Computed values

Formula, System, Theory, Remark, Quadrupole coupling C_Q of ¹¹⁵In [MHz]
amorphous oxide with a metal composition of In:Ga:Zn = 2:3:1, "In atom (bonded to 5 O; to 6 O without the defect; 2.92 Å from the defect) at an O vacancy (charge +2; the missing O was bonded to 1 In and 2 Ga; nearest metals Ga at 1.9 Å, In at 2.0 Å, Ga at 2.2 Å, In at 2.9 Å and Ga at 3.6 Å)", HSE06 on r2SCAN geometries, "such values missed their lab check, which had only other elements; a learned potential made the glass; includes a lasting rearrangement of the glass", -96